First-principles data

compound, space group, system, lab value, theory, remark, result
CrRuIr2, "P4/mmm, No. 123", same cell size and shape as NbRuIr2, -, PBEsol, -, elastic constant C12 128.4 GPa; elastic constant C13 123.3 GPa; elastic constant C33 367.5 GPa; elastic constant C44 202.8 GPa; largest spin moment on one atom 1.677 μB; Poisson's ratio (Hill average) 0.181
Ba3Cu6SiGe2, "C2/m, No. 12", "C2/m ordered phase, 67% dissimilar pairs", -, r2SCAN, -, density of states within about 0.4 eV of the Fermi level 0.404 states/eV per atom
CO2 (carbon dioxide), "R-3m, No. 166", at 0.5 GPa, "CO2 (cubic) at ambient pressure: refractive index 1.4 (at 589 nm, solid CO2)", rVV10, -, onset of strong absorption (10 per μm) 7.511 eV; reflectance at 589 nm 5.909 %; refractive index at 589 nm 1.642; extinction coefficient at 589 nm 0.000; refractive index at 193 nm 2.043; extinction coefficient at 193 nm 0.000
Ca2Ag7AuP4, "Pm, No. 6", -, -, PBEsol, -, density of states within about 0.4 eV of the Fermi level 0.174 states/eV per atom
IrSF, P3m1, -, -, r²SCAN+D3(BJ), -, volume 15.3 Å³ per atom
SnHg2Cd3Se6, C2, -, -, HSE06, doubtful: it includes the strain energy of another functional's geometry, energy of formation -0.41 eV per atom
LiVPt2, "P4/mmm, No. 123", -, -, PBEsol, -, lowest optical phonon at the zone centre (negative if imaginary) 92.02 cm⁻¹
InGaMgSe4, "R3m, No. 160", -, -, HSE06, -, energy of formation -0.79 eV per atom
Sc3Tl, Pm-3m, -, -, r2SCAN, -, theoretical band gap 0.00 eV
ScPt5Sb, P4/mmm, -, -, r2SCAN, -, lattice constant a 4.021 Å; lattice constant c 7.486 Å; density 15.67 g/cm³; mean distance to the nearest neighbour 2.722 Å; shortest distance from Sc to its first shell of neighbours 2.808 Å; longest distance from Sc to its first shell of neighbours 2.843 Å
FePd2Co2Pt4, "Cm, No. 8", -, -, PET-OMat-S (machine-learned potential), -, energy of formation -0.09 eV per atom
Ti2Rh, "I4/mmm, No. 139", at 2.5 GPa, -, vdW-DF3-opt2, -, density of states within about 0.2 eV of the Fermi level 0.473 states/eV per atom; mean Fermi velocity 4.133 10⁵ m/s
NaFeAlH6, "P312, No. 149", -0.75% equibiaxial strain in (0001), -, HSE06, -, "theoretical smallest direct gap 3.556 eV; energy relative to the unstrained cell 0.605 meV/atom; mean in-plane stress, positive in tension -1.314 GPa"
LaYZn2Ga2, "P-3m1, No. 164", -, -, SevenNet-l3i5 (machine-learned potential), without LO-TO splitting, top optical phonon 182 cm⁻¹
NbMoCu2Al4, "P-4m2, No. 115", -, -, HSE06, -, density of states within about 0.4 eV of the Fermi level 0.458 states/eV per atom
SbGaO3, "Pm-3m, No. 221", -, -, MACE-MPA-0 (machine-learned potential), without LO-TO splitting, top optical phonon 646 cm⁻¹